Simulation summary

According to r2SCAN, MoIr5 (No. 189) has a DOS at E_F with SOC of 0.68 per eV per atom. According to r2SCAN, Ti2AuGa (No. 65) has a DOS at E_F with SOC of 0.53 per eV per atom. According to r2SCAN, ZrRhIrGa (No. 119) has a DOS at E_F with SOC of 0.24 per eV per atom. According to r2SCAN, Rh2Pt9Zn (No. 123) has a DOS at E_F with SOC of 1.26 per eV per atom and a cohesive energy including spin-orbit coupling of 4.99 eV per atom. According to r2SCAN, Hf2Pd5Pt (No. 55) has a DOS at E_F with SOC of 0.11 per eV per atom. At the r2SCAN level, VIr2Zn2 (No. 65) shows a DOS at E_F with SOC of 0.52 per eV per atom and a cohesive energy including spin-orbit coupling of 4.43 eV per atom. At the r2SCAN level, RuRh4Pt7 (No. 164) shows a DOS at E_F with SOC of 1.45 per eV per atom and a cohesive energy including spin-orbit coupling of 5.26 eV per atom. At the r2SCAN level, Ba2Sc3Sn4 (No. 14) shows a DOS at E_F with SOC of 0.23 per eV per atom. According to r2SCAN, Ta3Ge2 (No. 127) has a DOS at E_F with SOC of 0.54 per eV per atom. At the r2SCAN+rVV10 level, Rb8PaO6 (No. 148) shows a DOS at E_F with SOC of 0.12 per eV per atom. According to r2SCAN, PdAu14As (No. 38) has a DOS at E_F with SOC of 0.36 per eV per atom. At the r2SCAN level, Ti2Ni3Ir3 (No. 47) shows a DOS at E_F with SOC of 0.55 per eV per atom and a cohesive energy including spin-orbit coupling of 5.89 eV per atom. At the r2SCAN level, Ta7Mo5 (Cmmm) shows a DOS at E_F with SOC of 0.78 per eV per atom. At the r2SCAN level, Ag5TeO4 (C2/m) shows a DOS at E_F with SOC of 0.10 per eV per atom. At the r2SCAN level, Mg5Pt3 (No. 140) shows a DOS at E_F with SOC of 0.32 per eV per atom and a cohesive energy including spin-orbit coupling of 3.71 eV per atom. At the r2SCAN level, CaLa2Au6 (No. 191) shows a DOS at E_F with SOC of 0.69 per eV per atom.